Relaxed structures from a DFT study of the reaction Cl(g) + H* → HCl(g) (abstraction by a radical) at a surface Si atom on H-covered Si(111)

They can include metastable forms, forms that only their symmetry keeps from distorting, and reference structures, such as a clean host or a free molecule. Many lattices were held, and may come from another functional. Learned potentials proposed many of the starting structures, and made any amorphous part.

A slab (1 Cl, 18 H and 72 Si atoms, net moment 1 μB), relaxed in r2SCAN+rVV10 with the first 27 atoms held:
91
Lattice="11.5311 0 0 -5.7655 9.9862 0 0 0 30" pbc="T T F"
H 0 0 6
H 3.844 0 6
H 7.687 0 6
H -1.922 3.329 6
H 1.922 3.329 6
H 5.765 3.329 6
H -3.844 6.657 6
H 0 6.657 6
H 3.844 6.657 6
Si 0 0 7.49
Si 3.844 0 7.49
Si 7.687 0 7.49
Si -1.922 3.329 7.49
Si 1.922 3.329 7.49
Si 5.765 3.329 7.49
Si -3.844 6.657 7.49
Si 0 6.657 7.49
Si 3.844 6.657 7.49
Si 0 2.219 8.275
Si 3.844 2.219 8.275
Si 7.687 2.219 8.275
Si -1.922 5.548 8.275
Si 1.922 5.548 8.275
Si 5.766 5.548 8.275
Si -3.844 8.877 8.275
Si 0 8.877 8.275
Si 3.844 8.877 8.275
Si 0 2.221 10.627
Si 3.842 2.215 10.619
Si 7.685 2.217 10.621
Si -1.919 5.546 10.628
Si 1.92 5.546 10.624
Si 5.766 5.542 10.62
Si -3.83 8.884 10.625
Si -0.004 8.877 10.619
Si 3.84 8.879 10.62
Si 1.923 1.117 11.423
Si 5.763 1.107 11.407
Si 9.607 1.111 11.407
Si 0.003 4.438 11.423
Si 3.842 4.429 11.401
Si 7.689 4.433 11.407
Si -1.913 7.762 11.423
Si 1.914 7.768 11.401
Si 5.773 7.77 11.369
Si 3.843 4.424 13.749
Si 1.913 7.771 13.749
Si 5.784 7.776 13.702
Si 1.925 1.126 13.782
Si 5.761 1.104 13.76
Si 9.604 1.113 13.758
Si 0.002 4.437 13.783
Si 7.688 4.429 13.757
Si -1.903 7.757 13.783
Si 3.856 6.661 14.448
Si 5.765 3.322 14.546
Si 7.681 6.655 14.514
Si 1.919 9.985 14.546
Si 5.762 9.978 14.514
Si 9.608 3.327 14.562
Si 1.924 3.351 14.599
Si 0.024 6.644 14.6
Si -1.923 9.982 14.556
Si 3.888 6.68 16.754
Si -1.922 3.328 16.916
Si 5.756 3.312 16.897
Si 7.653 6.651 16.851
Si -1.937 9.973 16.906
Si 1.906 9.983 16.898
Si 5.746 9.955 16.851
Si 1.92 3.318 16.971
Si -0.004 6.657 16.972
Si 5.729 5.541 17.616
Si 3.823 8.843 17.617
Si -3.871 8.857 17.639
Si -0.019 2.161 17.657
Si 3.848 2.198 17.691
Si 7.685 2.215 17.664
Si -1.978 5.559 17.657
Si -0.011 8.886 17.691
Si 1.59 5.352 18.126
H 2.754 6.018 18.774
H -0.046 2.042 19.142
H -2.094 5.594 19.141
H 5.69 5.596 19.109
H -3.889 8.847 19.133
H 3.852 8.781 19.11
H 3.88 2.187 19.184
H 7.675 2.21 19.159
H -0.005 8.919 19.185
Cl 0.614 4.788 19.917

A slab (1 Cl, 18 H and 72 Si atoms, net moment 1 μB), relaxed in r2SCAN+rVV10 with the first 27 atoms held:
91
Lattice="11.5311 0 0 -5.7655 9.9862 0 0 0 30" pbc="T T F"
H 0 0 6
H 3.844 0 6
H 7.687 0 6
H -1.922 3.329 6
H 1.922 3.329 6
H 5.765 3.329 6
H -3.844 6.657 6
H 0 6.657 6
H 3.844 6.657 6
Si 0 0 7.49
Si 3.844 0 7.49
Si 7.687 0 7.49
Si -1.922 3.329 7.49
Si 1.922 3.329 7.49
Si 5.765 3.329 7.49
Si -3.844 6.657 7.49
Si 0 6.657 7.49
Si 3.844 6.657 7.49
Si 0 2.219 8.275
Si 3.844 2.219 8.275
Si 7.687 2.219 8.275
Si -1.922 5.548 8.275
Si 1.922 5.548 8.275
Si 5.766 5.548 8.275
Si -3.844 8.877 8.275
Si 0 8.877 8.275
Si 3.844 8.877 8.275
Si 0.001 2.218 10.622
Si 3.846 2.218 10.622
Si 7.69 2.218 10.622
Si -1.919 5.546 10.623
Si 1.924 5.547 10.624
Si 5.768 5.546 10.622
Si -3.842 8.876 10.618
Si 0.003 8.876 10.623
Si 3.846 8.877 10.622
Si 1.923 1.107 11.403
Si 5.768 1.109 11.408
Si 9.611 1.109 11.409
Si 0.002 4.437 11.41
Si 3.846 4.437 11.41
Si 7.69 4.437 11.409
Si -1.921 7.767 11.403
Si 1.925 7.766 11.41
Si 5.768 7.767 11.403
Si 1.926 1.102 13.752
Si 5.769 1.108 13.759
Si 9.614 1.109 13.76
Si 0.004 4.436 13.763
Si 3.848 4.436 13.764
Si 7.693 4.436 13.76
Si -1.922 7.768 13.752
Si 1.926 7.767 13.764
Si 5.777 7.769 13.753
Si 7.691 0.001 14.547
Si -1.918 3.327 14.548
Si 1.926 3.32 14.537
Si 5.771 3.327 14.547
Si -3.838 6.656 14.544
Si -0.001 6.659 14.538
Si 3.855 6.66 14.537
Si -5.761 9.985 14.543
Si -1.918 9.984 14.544
Si 0.009 -0.001 16.892
Si 7.692 0 16.897
Si -1.917 3.327 16.899
Si 1.927 3.312 16.893
Si 5.77 3.327 16.897
Si -3.835 6.656 16.894
Si -0.009 6.664 16.894
Si 3.866 6.666 16.893
Si -1.916 9.985 16.894
Si 1.931 5.549 17.53
Si 0.002 2.215 17.663
Si 3.852 2.216 17.661
Si 7.692 2.219 17.66
Si -1.919 5.543 17.665
Si 5.777 5.545 17.659
Si -3.837 8.875 17.655
Si 0.007 8.879 17.662
Si 3.851 8.882 17.658
H -3.839 8.875 19.15
H 0.012 2.21 19.156
H 3.842 2.217 19.155
H 7.692 2.218 19.155
H -1.918 5.554 19.158
H 5.771 5.555 19.153
H 0.001 8.871 19.156
H 3.857 8.872 19.152
H 1.539 5.279 19.782
Cl 1.16 5.003 21.012

A slab (1 Cl, 18 H and 72 Si atoms, net moment 1 μB), relaxed in r2SCAN+rVV10 with the first 27 atoms held:
91
Lattice="11.5311 0 0 -5.7655 9.9862 0 0 0 30" pbc="T T F"
H 0 0 6
H 3.844 0 6
H 7.687 0 6
H -1.922 3.329 6
H 1.922 3.329 6
H 5.765 3.329 6
H -3.844 6.657 6
H 0 6.657 6
H 3.844 6.657 6
Si 0 0 7.49
Si 3.844 0 7.49
Si 7.687 0 7.49
Si -1.922 3.329 7.49
Si 1.922 3.329 7.49
Si 5.765 3.329 7.49
Si -3.844 6.657 7.49
Si 0 6.657 7.49
Si 3.844 6.657 7.49
Si 0 2.219 8.275
Si 3.844 2.219 8.275
Si 7.687 2.219 8.275
Si -1.922 5.548 8.275
Si 1.922 5.548 8.275
Si 5.766 5.548 8.275
Si -3.844 8.877 8.275
Si 0 8.877 8.275
Si 3.844 8.877 8.275
Si -0.001 2.222 10.619
Si 3.86 2.227 10.625
Si 7.686 2.219 10.619
Si -1.924 5.546 10.621
Si 5.766 5.546 10.619
Si 1.924 5.55 10.628
Si -3.841 8.873 10.619
Si 0.004 8.874 10.628
Si 3.844 8.876 10.624
Si 1.932 1.114 11.369
Si 5.777 1.104 11.423
Si 9.604 1.111 11.401
Si -0.001 4.441 11.407
Si 3.847 4.448 11.423
Si 7.686 4.436 11.408
Si -1.92 7.762 11.407
Si 1.927 7.768 11.424
Si 5.765 7.76 11.401
Si 1.941 1.118 13.702
Si 9.602 1.113 13.75
Si 5.786 1.099 13.783
Si -0.004 4.441 13.758
Si 7.684 4.434 13.761
Si 3.848 4.456 13.782
Si -1.92 7.758 13.758
Si 1.925 7.766 13.784
Si 5.767 7.755 13.75
Si 0.014 0.005 14.452
Si 1.92 3.321 14.515
Si 9.607 3.327 14.547
Si 7.687 6.652 14.548
Si -1.927 9.984 14.515
Si 5.765 3.324 14.556
Si 0.001 6.655 14.562
Si 3.848 6.68 14.6
Si 1.948 9.973 14.6
Si 0.052 0.027 16.757
Si 1.904 3.3 16.852
Si 5.751 3.315 16.906
Si 9.595 3.327 16.898
Si 7.68 6.642 16.899
Si 0.003 6.656 16.916
Si -1.952 9.978 16.852
Si 3.846 6.65 16.972
Si 1.923 9.985 16.972
Si -0.018 2.19 17.618
Si 3.817 2.199 17.639
Si -3.876 8.871 17.618
Si 7.679 2.228 17.691
Si -1.922 5.544 17.665
Si 1.908 5.492 17.658
Si 5.772 5.527 17.691
Si -0.05 8.887 17.657
Si 3.518 8.683 18.125
H 4.688 9.352 18.763
H 0.008 2.13 19.111
H 3.8 2.189 19.133
H 1.878 5.374 19.143
H -3.914 8.924 19.111
H -0.167 8.921 19.142
H 7.683 2.261 19.184
H -1.931 5.538 19.16
H 5.803 5.514 19.185
Cl 2.545 8.123 19.918
